{"formula": "GaN", "sg": "P63mc", "case": "Al_Ga at an a-type edge threading dislocation, Burgers vector 1/3⟨11-20⟩, line along [0001], glide plane (1-100), core structure: 8 ring, one defect per 10.4 Å of line", "xc": "r2SCAN", "shortest interatomic distance to Al at the core in charge state 0 [angstrom]": 1.8, "Löwdin atomic charge of Al at the dislocation core (defect charge state 0) [e]": 1.11, "distance of the lowest-energy site from the dislocation core centre, charge state 0 [angstrom]": 2.0, "excess Voronoi cell volume in the defect-free core at its preferred segregation site (charge state 0) [%]": -8.3}
{"formula": "single interstitial Al atom in a-SiOCN:H with 11% H", "case": "for q = +3, averaged over cells with only the lowest-energy site of each counted", "xc": "r2SCAN", "remark": "this method missed its lab check; the glass is a bond-switching model", "distance between Al and the closest atom [angstrom]": 1.73}